compound & symmetry & system & functional & remark & result \\
\hline
YTh3 intermetallic & Pm-3m & - & DFT (r2SCAN) & - & density of states within about 0.2 eV of the Fermi level 1.375 states/eV per atom \\
Fe6Co4NiPt intermetallic & C2/m & - & DFT (r2SCAN) & - & density of states within about 0.4 eV of the Fermi level 0.659 states/eV per atom; spin polarisation near the Fermi level -62.86 %; largest spin moment on one atom 2.975 μB \\
gold copper germanide AuCuGe2 & P-3m1 & (10-10)-oriented surface, film 13.7 angstroms in thickness & DFT (PBE) & doubtful & density of states within about 0.2 eV of the Fermi level 0.358 states/eV per atom \\
strontium calcium aluminum oxide Sr2Ca2Al6O13 & Fmm2 & - & DFT (PBEsol) & - & mean distance from Sr to its 4 nearest neighbours 2.408 Å \\
calcium magnesium antimonide CaMg2Sb2 & P-3m1 & (10-11)-oriented surface, film 14.2 angstroms in thickness & DFT (PBE) & - & electron affinity 3.9 eV \\
W2Se3S & Cm & sheet, 1 layer & PBE+D3(BJ) & doubtful & electron affinity 3.4 eV \\
TiHfCN & R-3m & B-for-C substitution, B doping level: 25% & DFT (PBE) & - & density of states within about 0.4 eV of the Fermi level 0.363 states/eV per atom \\
CuAl2-type chromium diantimonide & - & (101)-oriented surface, film 10.8 angstroms in thickness & DFT (PBE) & - & work function 4.3 eV \\